Cd5HgS5Te (P3m1) was studied in r²SCAN, where its enthalpy of formation equals -0.63 eV atom⁻¹.
Within PET-OMAD-S (machine-learned potential), Ti3Pd5 (P4/mmm) is found to have an enthalpy of formation of -0.63 eV atom⁻¹.
Within r²SCAN, KBe4As3 (P4/mmm) is found to have an enthalpy of formation of -0.36 eV atom⁻¹.
MgCu2SnTe4 (Amm2) was studied in optPBE-vdW (remark: doubtful: it includes the strain energy of another functional's geometry), where its enthalpy of formation equals -0.28 eV atom⁻¹.